At the DFT-r2SCAN level, Cd4Au4InSn3 [#215] (remark: doubtful) shows an energy of mixing from CdAuSn and CdAuIn in the F-43m structure of 0.066 meV/atom.